Computed values

formula & space group & theory & N(E) within ~0.2 eV of EF [states/eV per atom] & spin polarisation of the electronic states near the Fermi level [%] & maximum local spin moment [Bohr magnetons] & experimental value \\
\hline
cubic FeCo & Pm-3m & DFT-PBE & 0.713 & -63.28 & 2.718 & ordered moment = 3.05 μB (ordered CsCl type, for Fe, approximate) \\